DFT results

- ruthenium monoaluminide (RuAl) (Pm3̄m), step running along the [001] direction on the (110) facet, (320) vicinal, 10.5 Å terraces, step height 1 layer, no reconstruction, 2nd-lowest-energy edge termination (PBEsol, midpoint μ), min. CN = 8 at Ru, Al deficit 0.5 atoms/period vs bulk + terraces, mean of Al sites with CN = 10 (r_cut = 3.09 Å): PBEsol outward displacement from the bulk position normal to the vicinal surface -0.03 Å, average bond length change relative to bulk 0.3 %
- (Al, H) co-doped rutile TiO₂ (1 Ti-site Al and 1 interstitial H in 8 f.u.), lowest-energy configuration found, (001) film under +2% biaxial strain, space group P1: PBEsol (remark: not checked against measurements) total-energy difference (strained minus stress-free cell) 22.5 meV per formula unit, average in-plane stress (tensile positive) 5.4 GPa